Calculated properties

Task: estimate the DFT-HSE06 result for Cu₂Ni₃Co [No. 156] (remark: doubtful).
Answer: formation energy from the elements -0.04 eV per atom

Q: What does vdW-DF3-opt2 give for Ir₂LaSrP₂ [No. 164]?
A: The formation energy from the elements is -1.02 eV per atom.